{"formula": "tetragonal intermetallic Pt2NiGa", "sg": "No. 139", "xc": "r2SCAN meta-GGA", "remark": "the magnetic order is undecided", "net moment [μB/atom]": 0.00}
{"formula": "Y12Hf11WN24", "sg": "P-3m1", "xc": "r2SCAN meta-GGA", "density [g/cm³]": 9.61, "cohesive energy [eV/atom]": 6.94, "states at Fermi level [per eV per atom]": 0.23}